Simulation summary

O interstitial in amorphous InGaZnO₄, at a site where it rests at charge 0 as a peroxide ion, with O bonded to Ga at 1.91 Å, Ga at 2.08 Å, and O bonded to Zn at 2.00 Å, In at 2.17 Å by HISS (remark: a learned potential made the glass; not checked against measurements, and a related check on crystals missed; one site in one model; includes a lasting rearrangement of the glass) -> trap depth E_c − E_t (0/2-) 1.47 eV, trap level E_t − E_v (0/2-) 1.82 eV
clean TiN(100) slab, O atom (bonded to C, and to Ti of the surface; accepting an H bond from O) of intact adsorbed hexafluoroacetylacetone (enol), coverage 0.86 per nm² by RPBE ΔSCF on r2SCAN+rVV10 geometries (remark: its lab check passed, but had no case like this; at best metastable, as a reacted form is lower) -> O 1s binding energy (referenced to the Fermi level, calibrated to one measured line) 531.42 eV